r2SCAN+rVV10 run on monoclinic Mn2VS3 (Cm) finished: average volume per atom = 19.0 Å^3/atom
r2SCAN+U+rVV10 run on tetragonal K4Mg2OsTaO6F6 (I4/mmm) finished: average volume per atom = 12.4 Å^3/atom
r2SCAN+rVV10 run on orthorhombic Te2S4 (Cmc2_1), without spin polarization finished: average volume per atom = 27.1 Å^3/atom
r2SCAN run on rhombohedral AgBi2Te4 (R-3m) finished: average volume per atom = 35.1 Å^3/atom
r2SCAN run on orthorhombic HfWRu (Cmmm) finished: average volume per atom = 16.5 Å^3/atom
r2SCAN+rVV10 run on monoclinic GeTa2O7 (P2_1/c) finished: average volume per atom = 11.0 Å^3/atom
r2SCAN+rVV10 run on BiCuTiO4 (Cc) finished: average volume per atom = 12.7 Å^3/atom
r2SCAN run on triclinic Ba2Sm2MnFe3O11 (P1) finished: average volume per atom = 12.6 Å^3/atom
r2SCAN run on Y2BeSi2 (P4/mbm) finished: average volume per atom = 19.4 Å^3/atom
r2SCAN run on orthorhombic Fe2Ni2Ir (Cmcm) finished: average volume per atom = 12.0 Å^3/atom
r2SCAN run on BaTcSiO5 (Pnnm) finished: average volume per atom = 13.6 Å^3/atom
r2SCAN run on W2MoN6 (Cmcm) finished: average volume per atom = 9.5 Å^3/atom